PET-OMat-S (machine-learned potential) predicts that N₂SnV [R3̄m, No. 166] has a lowest optical phonon at the zone centre (negative if imaginary) of -313.0 cm⁻¹.
r2SCAN gives B20 cobalt monogermanide [P2₁3, No. 198] a lowest optical phonon at the zone centre (negative if imaginary) of 145.2 cm⁻¹.
LDA predicts that a 2D slab of hafnium disulfide (HfS₂) has a lowest optical phonon at the zone centre (negative if imaginary) of 155.0 cm⁻¹.
PBEsol gives AlN₃Sc₂ [P3̄m1, No. 164] (+3% uniaxial strain along [1-100], other dimensions held) a lowest optical phonon at the zone centre (negative if imaginary) of 172.7 cm⁻¹.
PET-OMat-S (machine-learned potential) gives ZnTiH6 [Imma] (remark: doubtful: it relaxed to a cell whose proportions differ from the given one's by over 8%) a lowest optical phonon at the zone centre (negative if imaginary) of -257.4 cm⁻¹.
PBEsol predicts that MoN₂Ti [P6̄m2, No. 187] has a lowest optical phonon at the zone centre (negative if imaginary) of 245.9 cm⁻¹.
MACE-MPA-0+D3(BJ) (machine-learned potential) predicts that lanthanum lutetium oxide (LaLuO₃) [P3m1, No. 156] has a lowest optical phonon at the zone centre (negative if imaginary) of 85.68 cm⁻¹.
PET-OMAD-S (machine-learned potential) gives Bi2O2Se [I4/mmm] (-3% uniaxial strain along [001]) a lowest optical phonon at the zone centre (negative if imaginary) of 57.87 cm⁻¹.
PBE predicts that InNPSc [P3m1, No. 156] has a lowest optical phonon at the zone centre (negative if imaginary) of 91.67 cm⁻¹.
PBEsol predicts that FeRuS₄ [P2/m, No. 10] (+1.5% biaxial strain in the (010) plane) has a lowest optical phonon at the zone centre (negative if imaginary) of 178.4 cm⁻¹.
r2SCAN predicts that ClI₂K₃ [P3̄m1, No. 164] (-2.4% biaxial strain in the (11-20) plane) has a lowest optical phonon at the zone centre (negative if imaginary) of 46.69 cm⁻¹, a mean electronic relative permittivity of 2.648 and a long-wavelength refractive index (mean over directions) of 1.627.
LDA gives alane (AlH₃) [R3̄c, No. 167] (+1% uniaxial strain along [0001]) a lowest optical phonon at the zone centre (negative if imaginary) of 269.6 cm⁻¹.